Computed values

Q: What does DFT (PBEsol) give for BMg3N3 [P4/mmm] (remark: without LO-TO splitting)?
A: The highest optical phonon frequency at Γ is 1740 cm-1.

Task: estimate the optB88-vdW result for a neutral tellurium vacancy (V_Te) (site 4 of 5) in Pt5SSe4Te5 [P3m1] (45-atom supercell, elemental reference states) (remark: doubtful: it includes the strain energy of another functional's geometry).
Answer: E_form 1.03 eV

Task: estimate the HSEsol result for a neutral titanium vacancy (V_Ti) (next to 3 C and 3 N) in CN4NbTi4 [R-3m] (40-atom supercell).
Answer: electronic density of states near the Fermi level (within about 0.4 eV) 0.260 states/eV per atom

Task: estimate the r2SCAN meta-GGA result for the neutral iridium self-interstitial (Ir_i) in IrO12Sc6 [R-3] (38-atom supercell).
Answer: largest atomic shift in the host crystal 0.357 angstrom

Q: What does optB88-vdW give for a chromium dopant on a copper site (Cr_Cu) in stannite Cu2GeS4Zn [I-42m] (1 out of 10) (remark: doubtful: it includes the strain energy of another functional's geometry)?
A: The ΔE_sub is 0.61 eV.

Q: What does r2SCAN meta-GGA give for an arsenic dopant on a selenium site (As_Se) (site 2 of 2) in Pb3SSeTe [P3m1] (1 out of 6) (remark: doubtful)?
A: The ΔE_sub is 1.72 eV.

Q: What does HSE06 hybrid DFT give for ordered MoS0.5Te1.5 [Pmm2]?
A: The calculated widest gap in the density of states around E_F is 0.793 eV and the calculated ε(lowest unoccupied) − ε(highest occupied) is 0.793 eV.

Q: What does r2SCAN+rVV10 give for a hafnium dopant on a zirconium site (Hf_Zr) (15-fold site) in CoGe2Zr2 [C2/m] (Hf doping level: 8.33%) (remark: doubtful: the cells may differ in a second way, such as a distortion that only some of them made, so their differences needn't come from the stated change)?
A: The electronic density of states near the Fermi level (within about 0.4 eV) is 0.613 states/eV per atom.

Task: estimate the r2SCAN meta-GGA result for the (100) surface of Sc2CoSi2 [P4/mbm] (12.2 Å film).
Answer: average nearest-neighbor distance ⟨d_NN⟩ 2.452 angstrom, extent of the slab's atomic coordinates along the surface normal 11.27 angstrom and closest atom–atom distance 2.214 angstrom

Q: What does r2SCAN+SOC give for Cd substituting for In in Ca2Au3InAl4 [P-4m2] (1 in 4)?
A: The ΔE_sub is 0.22 eV.

Q: What does HSE06 hybrid DFT give for FeIr3Zn2 [Cmmm]?
A: The electronic density of states near the Fermi level (within about 0.4 eV) is 0.292 states/eV per atom, the DOS spin polarization near E_F is 7.55 % and the maximum spin magnetic moment on a single atom is 3.646 Bohr magnetons.

Q: What does r2SCAN meta-GGA give for Cd5SeTe7Zn3 [Pmm2]?
A: The formation energy from the elements is -0.57 eV per atom.